Within DFT-r2SCAN, a (10-10)-oriented surface of Pt3Te2 (platinum telluride) in R32 (7.8 Å thin film) is found to have a surface energy of 0.67 J/m².

Within PET-OMat-S (machine-learned potential), a (11-20)-oriented surface of CdHg3Te4 (cadmium mercury telluride) in R3m (4.6 Å thin film) is found to have a surface energy of 0.09 J/m².

A (11-20)-oriented surface of SrNiCu2 intermetallic in R-3m (4.1 Å thin film) was studied in MACE-MPA-0 (machine-learned potential), where its surface energy equals 0.96 J/m².

Within DFT (LDA), a (100)-oriented surface of Hf2PtAu intermetallic in P21/m (10.2 Å thin film) (remark: doubtful: it includes the strain energy of another functional's geometry) is found to have a surface energy of 2.10 J/m².

Within vdW-DF3-opt2, a (11-20)-oriented surface of TaWMo2C4 (tantalum tungsten molybdenum carbide) in P3m1 (7.3 Å thin film) (remark: doubtful: it includes the strain energy of another functional's geometry) is found to have a surface energy of 3.67 J/m².

The (10-10) surface of CoCuSn2 in P-3m1 (10.3 Å film) was studied in DFT (LDA) (remark: doubtful: it includes the strain energy of another functional's geometry), where its surface energy equals 1.48 J/m².

Within r2SCAN+SOC, the (100) surface of TiRhPtAu in I-4m2 (9.9 Å film) (remark: doubtful: it includes the strain energy of another functional's geometry) is found to have a surface energy of 2.21 J/m².

The (111) surface of UN2 in Fm-3m (18.1 Å film) was studied in rSCAN (remark: doubtful: it includes the strain energy of another functional's geometry), where its surface energy equals 1.11 J/m².

A (100)-oriented surface of AgAl8 intermetallic in I4/mmm (12.8 Å thin film) was studied in PET-OMAD-S (machine-learned potential), where its surface energy equals 1.09 J/m².

A (11-20)-oriented surface of ZrTiNb2N4 (zirconium titanium niobium nitride) in P3m1 (4.5 Å thin film) was studied in r2SCAN+D3(BJ)-ATM, where its surface energy equals 2.86 J/m².

Within PET-MAD-S 1.6 (machine-learned potential), the (10-11) surface of Ta2N in P-31m (13.4 Å film) is found to have a surface energy of 3.14 J/m².

A (100)-oriented surface of MgLaPdSi2 (magnesium lanthanum palladium silicide) in I-4m2 (8.3 Å thin film) was studied in DFT (LDA) (remark: doubtful: it includes the strain energy of another functional's geometry), where its surface energy equals 1.57 J/m².

A (110)-oriented surface of RbK2P (rubidium potassium phosphide) in Fm-3m (8.4 Å thin film) was studied in DFT-r2SCAN, where its surface energy equals 0.35 J/m².

Within DFT-r2SCAN, a (10-10)-oriented surface of La2Cu3Ga6 intermetallic in P-62m (19.7 Å thin film) (remark: doubtful: the cells may differ in a second way, such as a distortion that only some of them made, so their differences needn't come from the stated change) is found to have a surface energy of 1.23 J/m².

The (100) surface of In4PAs3 in Pmn21 (10.7 Å film) was studied in PET-MAD-S 1.6 (machine-learned potential), where its surface energy equals 0.61 J/m².

Within DFT-HSE06, a (100)-oriented surface of V5Ga3 intermetallic in I-4m2 (5.5 Å thin film) (remark: doubtful: it includes the strain energy of another functional's geometry) is found to have a surface energy of 2.47 J/m².